Simulation summary

[SevenNet-l3i5 (machine-learned potential)] Co2PtPd (No. 123), +1% [001] uniaxial strain: volume per atom = 13.6 Å^3/atom